First-principles data

Q: What does r2SCAN give for Sc2O3 [Immm] (on the lattice of Ti2O3)?
A: The mean distance to the closest neighbouring atom is 2.004 Å and the average Sc-site bond length (6 nearest neighbors) is 2.022 Å.

Q: What does HSE06 give for Ba$_{5}$Te$_{3}$SSe [Cm, monoclinic] ([001]–[010] shear strain: +5.4%)?
A: The mean distance to the closest neighbouring atom is 3.289 Å, the minimum first-shell coordination distance d$_{min}$ of Ba is 3.181 Å and the longest Ba bond length in the first coordination shell is 3.587 Å.

Task: estimate the r2SCAN result for Ba2La2O2S3 [C2/m] (on the lattice of Sr2La2O2S3).
Answer: mean distance to the closest neighbouring atom 2.478 Å and average Ba-site bond length (3 nearest neighbors) 2.605 Å

Q: What does r2SCAN give for Au$_{3}$NbTe$_{4}$ [P-43m, cubic] (under biaxial strain of -3% in the (110) plane, other dimensions fixed)?
A: The mean distance to the closest neighbouring atom is 2.692 Å, the minimum first-shell coordination distance d$_{min}$ of Nb is 2.734 Å and the longest Nb bond length in the first coordination shell is 2.734 Å.

Q: What does r²SCAN+rVV10 give for ScSnSbTe$_{4}$ [R3m, rhombohedral] (uniaxial strain ∥ [0001]: +2%, transverse dimensions constant)?
A: The mean distance to the closest neighbouring atom is 2.986 Å, the minimum first-shell coordination distance d$_{min}$ of Sc is 2.884 Å and the longest Sc bond length in the first coordination shell is 3.054 Å.

Task: estimate the r2SCAN result for LaAl [Pm-3m, cubic] (lattice parameters set to YAl values).
Answer: mean distance to the closest neighbouring atom 3.119 Å and average La-site bond length (8 nearest neighbors) 3.119 Å

Q: What does HSE06 give for Y2Sc3In2N7 [R3m] (-4.5% biaxial strain in the (0001) plane, other dimensions held)?
A: The mean distance to the closest neighbouring atom is 2.237 Å, the minimum first-shell coordination distance d$_{min}$ of Sc is 2.195 Å and the longest Sc bond length in the first coordination shell is 2.223 Å.

Task: estimate the r2SCAN result for cubic perovskite BaMoO$_{3}$ [Pm-3m, cubic] (under biaxial strain of +3.6% in the (001) plane, other dimensions fixed).
Answer: mean distance to the closest neighbouring atom 2.226 Å, minimum first-shell coordination distance d$_{min}$ of O 2.019 Å and longest O bond length in the first coordination shell 2.092 Å